At the HSE06 level, Pd-site Li in Nb<sub>2</sub>Pd<sub>4</sub>InGa (Pmmm, orthorhombic) (1 out of 16) shows a density of states within about 0.4 eV of the Fermi level of 0.511 states/eV per atom.
At the HSE06 level, a neutral vacant Cu site in ScNi<sub>4</sub>Cu (F-43m, cubic) (24-atom simulation cell) shows a density of states within about 0.4 eV of the Fermi level of 0.553 states/eV per atom.